wurtzite AlN (P6$_3$mc), tantalum incorporated on the aluminum sublattice, charge +1, spin 1/2, about Cs symmetry, nucleus: Al with 4 N at 1.86 to 1.90 Å, 3.2 Å from the atom with the most spin, mean of 2 alike by r2SCAN on HSE06 geometries (remark: the sign means little, as η is near 1) → quadrupole coupling eQVzz/h of ²⁷Al -3.53 MHz